a stack of α-In2Se3 (fourfold side down), α-In2Se3 (fourfold side up) and α-In2Se3 (fourfold side down) (bottom to top) in AbBcA CaBbC AbBcA stacking (registry given bottom first, anions in caps) was studied in optB86b-vdW (remark: not checked against measurements), where its valence band maximum relative to the vacuum above equals -6.392 eV and its conduction band minimum relative to the vacuum above equals -6.010 eV.
Within ωB97M-V/SMD//B3LYP-D4, aqueous Si-O scission with OH⁻ as the etching species (Si(OH)$_{2}$F-OSiH$_{3}$ cluster for SiO$_{2}$) (with 3 extra explicit water molecules and 1 M etchant, via an associative route) (remark: this method missed its lab check) is found to have a gas-phase electronic part of the Gibbs energy barrier at 25 °C of 58.7 kJ/mol, a continuum solvation part of the Gibbs energy barrier at 25 °C of -7.2 kJ/mol, a zero-point part of the Gibbs energy barrier at 25 °C of -4.1 kJ/mol, a thermal enthalpy part of the Gibbs energy barrier at 25 °C of -4.5 kJ/mol and an entropic (-TΔS) part of the Gibbs energy barrier at 25 °C of 10.9 kJ/mol.
Within DFT-HSE06, interstitial N in wurtzite AlN (P63mc) (charge -2, spin 1/2, about Cs symmetry, nucleus: N with 4 Al at 1.75 to 1.97 Å, with the most spin) (remark: this charge is never the stable one) is found to have an isotropic ¹⁴N hyperfine coupling a of 45.7 MHz, an axial ¹⁴N hyperfine coupling b (A∥ = a + 2b) of 23.7 MHz, a quadrupole coupling eQVzz/h of ¹⁴N of 2.24 MHz, a field-gradient asymmetry η of 0.23, a net spin on the atom (in its Voronoi cell) of 0.429 electrons and a net s spin on the atom (in its PAW sphere) of 0.021 electrons.
HCHO* → CH$_{2}$* + O* on Ir(111) precovered with 13.6 F/nm² (A = 1.03 nm²) was studied in rev-vdW-DF2 (remark: not checked against measurements), where its reaction energy (each species adsorbed separately) equals 1.37 eV.